First-principles data

Ba2NdNbO6 (space group C2/m) was studied in PBE, where its mean distance from the Nd site to its 6 nearest neighbours equals 2.335 Å.